DFT results

Mg2Rh4ZnSi in P4/mmm was studied in PBEsol, where its bulk resistivity at room temperature equals 5 μΩ-cm.